SrCaBN₂Cl (No. 62) by r2SCAN+U ΔSCF → Stokes shift energy of trivalent cerium 0.55 eV
NaGdI₄ (sodium gadolinium iodide) (No. 10) by PBEsol ΔSCF → Stokes shift energy of trivalent cerium 0.27 eV
KGd(CO₃)₂ (No. 15) by PBEsol ΔSCF → Stokes shift energy of trivalent cerium 0.28 eV
Gd₃Al₄SiO₁₁N (No. 22), site: Gd5 by PBEsol ΔSCF → Stokes shift energy of trivalent cerium 0.35 eV
LaLuO3 (Pnma) by r2SCAN+U ΔSCF → Stokes shift energy of trivalent cerium 0.49 eV
Gd₃O(CO₃)₃(OH) (No. 5), site: Gd6 by PBEsol ΔSCF → Stokes shift energy of trivalent cerium 0.84 eV